DFT results

Within PET-MAD-S 1.6+D3(BJ) (machine-learned potential), monoclinic InYN$_2$ (Cm, no. 8) (+2.4% (010) biaxial strain) is found to have an E(ε) − E(0) of 16.52 meV atom⁻¹ and a mean in-plane stress σ$_∥$ (positive = tensile) of 7.845 GPa. tetragonal LiKSe (P4/nmm, no. 129) (ε = +1.6% along [100], all other strain components zero) was studied in DFT (PBE), where its E(ε) − E(0) equals 0.914 meV atom⁻¹ and its uniaxial stress (tension positive) equals 0.738 GPa. Within PET-OMAD-S (machine-learned potential), rhombohedral InScO$_3$ (R32, no. 155) (under uniaxial strain of +0.8% in the [11$\bar{2}$0] direction) is found to have an E(ε) − E(0) of 0.452 meV atom⁻¹ and a uniaxial stress (tension positive) of 1.515 GPa. orthorhombic TaNb$_2$ZrSi$_8$ (C222, no. 21) (+1.2% (001) biaxial strain) was studied in PET-OMAD-S (machine-learned potential), where its E(ε) − E(0) equals 5.102 meV atom⁻¹ and its mean in-plane stress σ$_∥$ (positive = tensile) equals 4.491 GPa. ZrWMo2N4 (P2/m) (+3% uniaxial strain along [010]) was studied in PET-MAD-S 1.6 (machine-learned potential), where its E(ε) − E(0) equals 9.251 meV atom⁻¹ and its uniaxial stress (tension positive) equals 9.417 GPa. Within PBE+D3(BJ), WMoS3Se (P3m1) (-1.6% biaxial strain in the (0001) plane) is found to have an E(ε) − E(0) of 8.409 meV atom⁻¹ and a mean in-plane stress σ$_∥$ (positive = tensile) of -4.674 GPa. Within DFT (PBEsol), trigonal GaCu$_2$ScO$_4$ (P$\bar{3}$m1, no. 164) (-1.5% (0001) biaxial strain) is found to have an E(ε) − E(0) of 4.482 meV atom⁻¹ and a mean in-plane stress σ$_∥$ (positive = tensile) of -3.848 GPa. cubic HgTe (F$\bar{4}$3m, no. 216) (under uniaxial strain of +1.6% in the [110] direction) was studied in MACE-MPA-0 (machine-learned potential), where its E(ε) − E(0) equals 1.185 meV atom⁻¹ and its uniaxial stress (tension positive) equals 0.645 GPa. orthorhombic NiCoMn$_2$ (Pmmm, no. 47) (-1% (001) biaxial strain) was studied in PET-OMat-S (machine-learned potential), where its E(ε) − E(0) equals 3.208 meV atom⁻¹ and its mean in-plane stress σ$_∥$ (positive = tensile) equals -5.071 GPa. Mo4S5Se3 (P3m1) (-1% biaxial strain in the (0001) plane) was studied in GFN1-xTB (tight binding) (remark: doubtful: it relaxed to a cell whose proportions differ from the given one's by over 8%), where its E(ε) − E(0) equals 2.020 meV atom⁻¹ and its mean in-plane stress σ$_∥$ (positive = tensile) equals -1.762 GPa. Within MACE-MPA-0 (machine-learned potential), Sr3HfTi2O9 (P-3m1) (-1.5% biaxial strain in the (0001) plane) is found to have an E(ε) − E(0) of 6.133 meV atom⁻¹ and a mean in-plane stress σ$_∥$ (positive = tensile) of -5.171 GPa. rhombohedral Ga$_3$YO$_6$ (R3, no. 146) (-2% (0001) biaxial strain) was studied in r²SCAN+D3(BJ)-ATM, where its E(ε) − E(0) equals 11.63 meV atom⁻¹ and its mean in-plane stress σ$_∥$ (positive = tensile) equals -9.017 GPa. Within CHGNet 0.3.0 (machine-learned potential), TaWTi2N4 (P3m1) (+2.4% uniaxial strain along [0001]) is found to have an E(ε) − E(0) of 6.260 meV atom⁻¹ and a uniaxial stress (tension positive) of 8.380 GPa. Within SevenNet-0 (machine-learned potential), tetragonal Zn$_2$HfSr (P4/mmm, no. 123) (ε = +2% along [001], all other strain components zero) is found to have an E(ε) − E(0) of 1.920 meV atom⁻¹ and a uniaxial stress (tension positive) of 1.317 GPa. Cd4MnS5 (R3m) (-2% biaxial strain in the (0001) plane) was studied in PET-OMat-S (machine-learned potential), where its E(ε) − E(0) equals 6.019 meV atom⁻¹ and its mean in-plane stress σ$_∥$ (positive = tensile) equals -1.916 GPa. Within MACE-MPA-0 (machine-learned potential), rhombohedral NbTaLi$_2$O$_6$ (R$\bar{3}$, no. 148) (under uniaxial strain of +1.5% in the [11$\bar{2}$0] direction) is found to have an E(ε) − E(0) of 1.680 meV atom⁻¹ and a uniaxial stress (tension positive) of 3.258 GPa.